Computed values

| Compound | Symmetry | Case | Theory | Remark | Result |
|---|---|---|---|---|---|
| vacant Ge site near the boundary between HfO2 and a Ge(001) substrate | - | 7.5 Å into the Ge from interface 1, the upper (001) face of Ge against HfO2, at a site bonded to 4 Ge, Fermi level at the VBM of Ge, against Ge | HISS | one site in one model; a nearby site is lower; a lower state of another sort isn't counted; not checked against measurements | ΔHf (q = 0) 3.63 eV |
| clean NiSi(010) surface (indexed in Pnma with b as the shortest axis) | - | F atom (bonded to Ta; F-Ta 1.86 Å; one of 2 alike) of intact adsorbed TaF5, coverage 0.89 per nm² | PBEsol ΔSCF on r2SCAN+rVV10 geometries | its lab check passed, but had no case like this; the thin slab distorts; the surface is metastable, as it has a lower form; partly dissociated, with a bond stretched by over 18%; at best metastable, as a reacted form is lower | F 1s core-level binding energy (CLBE, Fermi-level reference, aligned to one measured peak) 684.95 eV |
| bare diamond(100), with symmetric dimers (2×1) | - | C atom (bonded to O and 2 C, and to C of the surface; one of 2 alike) of intact adsorbed acetylacetone (enol), coverage 0.99 per nm² | HSE06 ΔSCF on r2SCAN+rVV10 geometries | not checked against measurements; at best metastable, as a reacted form is lower | core-level C 1s binding-energy shift relative to C bonded to O and 2 C in gaseous Hacac, C-O 1.25 Å, C-C 1.43 to 1.50 Å -1.15 eV |
| wurtzite AlN | P63mc | Hf on Al's site next to a vacancy of N, net spin 1 μB at charge +1 and 2 μB at charge 0 | hybrid DFT (HSE06) | - | ΔQ (+1/0) 1.49 amu^½ Å; maximum atomic displacement between charge states +1 and 0 0.10 angstrom |
| In2O3 with an amorphous structure | - | O atom (of a hydroxyl; neighbours In at 2.08 Å (which has 4 O), In at 2.31 Å (5 O); H at 0.968 Å; 0.97 Å from the defect) at interstitial H (charge -1; as a hydroxyl; nearest metals In at 2.7 Å, In at 2.8 Å, In at 2.9 Å, In at 3.2 Å and In at 3.7 Å) | LAK ΔSCF on r2SCAN geometries | a learned potential made the glass; metals trap two of the electrons, and in HSE06 such forms are almost never as stable as charge +1; without the cell's charged background, about 0.2 eV higher per unit of positive charge | ΔBE(O 1s) relative to the O mean in the defect-free film 1.05 eV |
| gas-phase dissociative ionization e⁻ + Si(OMe)3(dmae) → Si(OMe)3⁺ + dmae + 2 e⁻ | - | dmae: 2-dimethylaminoethoxo | B2GP-PLYP-D3(BJ)//ωB97X-D3(BJ) | not checked against measurements | thermodynamic threshold energy at 0 K 11.37 eV |
| amorphous indium zinc oxide with an atomic In:Zn ratio of 1:3 | - | O atom (bonded to 1 In and 3 Zn; 3.63 Å from the defect) at an O vacancy (charge 0; the missing O was bonded to 2 In and 1 Zn; nearest metals Zn at 1.2 Å, In at 1.9 Å, In at 2.1 Å, Zn at 3.2 Å and Zn at 3.4 Å) | HSE06 on r2SCAN geometries | such values missed their lab check; a learned potential made the glass | electric quadrupole coupling constant C_Q of the O-17 nucleus -3.30 MHz |
| anatase O2Ti | I41/amd, tetragonal | Cr substituting for Ti (Cr_Ti), net spin 2 μB at charge 0 and 3 μB at charge -1 | DFT (r2SCAN) | the host also self-traps holes; such energies were too low in their lab check | vertical PL energy, valence band hole captured by the defect at q = -1 0.59 eV; E_abs for hole photoemission to the valence band from q = 0 (vertical) 2.41 eV |
| gaseous SiH(OMe) | - | name: hydrido(methoxo)silicon | G0W0@ωB97X-D3(BJ)//ωB97X-D3(BJ) | not checked against measurements | binding energy of occupied level 7, counted from the highest, with levels of like energy grouped 23.0 eV; binding energy of occupied level 8, counted from the highest, with levels of like energy grouped 31.5 eV |
| Al2O3/GaN(0001) stack | - | Ga atom (bonded to 2 N at 1.97 to 2.00 Å, 1 O at 2.19 Å and 1 Al at 2.52 Å; 2.1 Å from the defect's centre; 0.6 Å into the GaN from the interface at the Ga face (0001) of GaN) at an N vacancy (charge +1; 1.5 Å into the GaN from the interface at the Ga face (0001) of GaN) in a stack | r2SCAN ΔSCF on HSE06 geometries | atoms' shifts narrowly missed their lab check; one small model of the interface; the glass has partly ordered; includes a wider rearrangement of the stack; atoms move off their sites | Ga 2p core-level shift relative to the same atom in the defect-free structure 0.17 eV |
| reaction SiF3(NHBH2) + H3PO4 → BH2(NH2) + SiF3(OP(O)(OH)2) in water | - | undissociated molecules at 1 mol/L in pure water, no explicit solvent | PBE0-D3(BJ)/SMD//B3LYP-D4 | checked against only a few measurements | ΔG of reaction (25 °C) -30.2 kJ/mol |
| dissociation step *CHCHC → *CHC + *CH on O/Ir(211) with 5.5 O atoms per nm² already on the surface | - | 1.09 nm² cell | rev-vdW-DF2 | this method missed its lab check on clean surfaces' barriers | activation energy (Ea) relative to the adsorbed reactant state 1.45 eV; Ea,rev (from separately adsorbed products) 1.75 eV; ETS(covered) − ETS(clean), both relative to the gas phase 0.79 eV |
| (01-12) InF3 | - | ligand transfer F* + AlCl(CH3)2 → CH3* + AlFCl(CH3), which hands CH3 to a top In atom (originally bonded to 6 F; already with 1 CH3 in place of as many F), 1.17 nm² cell | HSE06-D3(BJ)//r2SCAN+rVV10 | r2SCAN+rVV10 missed its lab check on barriers; a higher saddle may lie on the way; a lower path may exist; other bonds change too; the barrier may be largely the molecule's release from another site | reverse activation energy from the adsorbed products 2.15 eV; overall barrier height with desorption, max(Ej − Ei) for state j after state i 2.53 eV |
| 4H-SiC (P63mc) doped with thallium to 1.3×10²¹ cm⁻³ (2.78% of the carbon sites) | - | periodic array of neutral dopants, site beside 4 Si (hexagonal), at the undoped r2SCAN lattice, site symmetry 3m, no spin-orbit coupling | DFT (r2SCAN) | not checked against measurements; another form is close in energy, and other methods may prefer it | M_tot per dopant 0.58 μ_B; magnetic moment of the thallium atom 0.12 μ_B; magnetization on the sites adjacent to Tl 0.11 μ_B |
| amorphous indium gallium oxide with an atomic In:Ga ratio of 1:2 | - | O atom (bonded to 2 In and 1 Ga; 2.91 Å from the defect) at an O vacancy (charge 0; the missing O was bonded to 3 Ga; nearest metals Ga at 1.5 Å, In at 2.2 Å, Ga at 2.8 Å, Ga at 2.9 Å and Ga at 3.4 Å) | DFT (r2SCAN) | such values missed their lab check; a learned potential made the glass | electric quadrupole coupling constant C_Q of the O-17 nucleus -3.73 MHz; quadrupolar asymmetry parameter ηQ 0.57 |
| free-standing (001) slab of polar orthorhombic (Pca21) ZrO2 with 6 cation layers | - | polar axis c, 1×2 cell, with 2 × (OH⁻ added on the positive face and H⁺ added on the negative face), doped with 1 Y for Zr and 1 interstitial H per 53 Å² cell, dopants in the outermost cation layer at the polarization's positive face | r2SCAN+rVV10 | not checked against measurements; includes a lasting rearrangement of the host; sensitive to the arrangement of H; the k-mesh can miss a band edge | IP of the P+ surface 6.25 eV; ionization potential of the negatively polarized surface 5.83 eV; χ (P⁺ surface) 2.12 eV; electron affinity of the negative polar surface 1.70 eV; calculated band gap (counting any surface states) 4.1 eV |